DFT results

isolated Na adatom on Ta(110) | transition-state theory on PBEsol (remark: the same calculation in r2SCAN+rVV10 missed its lab check on barriers; the prefactor is assumed, and may be tenfold off; only a scale, as the barrier is under 3 kT) | hopping rate per path in the easiest direction at 25 °C: 1.7e+12 s⁻¹ | hopping rate per path in the easiest direction at 100 °C: 2.7e+12 s⁻¹ | hopping rate per path in the easiest direction at 250 °C: 5.1e+12 s⁻¹ | hopping rate per path in the easiest direction at 400 °C: 7.8e+12 s⁻¹
amorphous GaZnO_x (Ga/Zn = 5/1), O atom (bonded to 3 Ga at 1.87 to 2.02 Å), melt-quench model no. 8, without defects | r2SCAN with semicore states (remark: such values missed their lab check; a learned potential made the glass) | ¹⁷O quadrupolar coupling constant C_Q: 6.42 MHz
a parallel bilayer of GaSe-type InS on SnSe2 in AbC BccB stacking, sites lettered from the bottom, anions in capitals, strained to a common lattice | r2SCAN+rVV10 (remark: not checked against measurements) | energy relative to AbC AbbA stacking: -0.52 meV per unit cell | interlayer distance between facing atomic planes: 3.107 Å | dipole potential step (upper vacuum relative to lower vacuum): -2.0 mV | ω_shear (rigid layers): 14.5 cm⁻¹ | layer-breathing mode (LBM) frequency for rigid layers: 26.7 cm⁻¹ | bottom-to-top interlayer electron transfer Δn: -0.29 ×10¹² cm⁻²
amorphous multicomponent oxide with In, Ga and Zn cations in a mole ratio of 2:1:1, O atom (bonded to 1 In and 2 Ga; to 1 In, 1 Ga and 1 Zn without the defect; 2.08 Å from the defect) at an O vacancy (charge +2; the missing O was bonded to 1 In, 2 Ga and 1 Zn; nearest metals Ga at 2.1 Å, Ga at 2.3 Å, In at 2.7 Å, Ga at 3.0 Å and Zn at 3.0 Å) | HSE06 on r2SCAN geometries (remark: such values missed their lab check; a learned potential made the glass; includes a lasting rearrangement of the glass) | ¹⁷O quadrupolar coupling constant C_Q: 6.51 MHz
NTi (No. 225), osmium diffusion by exchange with a vacancy, substituting for Ti, as a complex with a vacant Ti site | optB86b-vdW on r2SCAN geometries (remark: the same calculation in r2SCAN missed its lab check) | activation energy for diffusion with a frozen-in vacancy concentration: 3.29 eV
outward migration of boron at W(110), boron at 1.8 atoms per nm², moving from its lowest energy minimum at depths of 2.15 to 4.3 Å to its lowest at depths up to 2.15 Å | r2SCAN+rVV10 on rescaled rev-vdW-DF2 geometries (remark: not checked against measurements) | overall electronic energy barrier (w/o ZPVE): 1.81 eV
regular Si-Si bond plus N near the Si4O5N2-on-Si(001) interface, z = 0.1 Å into amorphous Si4O5N2, with z = 0 at interface 2 | r2SCAN (remark: one site in one model; one charge is only metastable; the defect moves or rebonds away from this site; the same calculation in HSE06 missed its lab check) | Et − Ev (+1/0), Si: -0.01 eV
Co(CO)4/CoAl(110) adsorption system (Al/Co-terminated, 4.4 CO/nm² preadsorbed), 0.91 nm² of surface per periodic cell | optB88-vdW//rev-vdW-DF2 (remark: the same calculation in rev-vdW-DF2 missed its lab check on clean surfaces; an adsorbed state may be short-lived; it may split as it lands) | adsorbate binding energy (negative = attractive): -3.46 eV | weakening of adsorption relative to the clean surface (positive if weaker): 0.31 eV